Simulation summary

| compound | symmetry | system | method | result |
|---|---|---|---|---|
| 4Hb-TaSe2 | P63/mmc | Al substituting for Ta (site 1 of 2), 1 in 12 | r2SCAN+D3(BJ) | average DOS within approximately ±0.4 eV of the Fermi level 0.506 states/eV per atom |
| CrAg₇ | Fm3̄m, no. 225 | - | HSEsol | average DOS within approximately ±0.4 eV of the Fermi level 0.258 states/eV per atom; spin polarisation near the Fermi level -9.07 %; largest atomic spin magnetic moment 4.272 μ_B |
| Ti₅Nb₅Si₆ | Amm2, no. 38 | - | HISS | average DOS within approximately ±0.4 eV of the Fermi level 0.493 states/eV per atom |
| TaMoN | P4/nmm, no. 129 | arsenic on the nitrogen site (As_N), 25% As-doped | WC | average DOS within approximately ±0.4 eV of the Fermi level 0.430 states/eV per atom |